Within ωB97M-V/SMD//B3LYP-D4, the second transition state in the aqueous cleavage of the Si-Cl bond of Si(SiH3)3-Cl (a cluster model of silicon after a halogen's etch) by OH⁻ (4 further explicit waters, etchant at 1 mol/L, associative path; at this point: Si-Cl breaks and 2 H transfers) is found to have a Wiberg bond index (WBI) for the Si-Cl bond to the departing group of 0.23, an intrinsic atomic orbital (IAO) charge on the Si center of 0.38 e and an IAO atomic charge on the departing Cl atom of -0.72 e.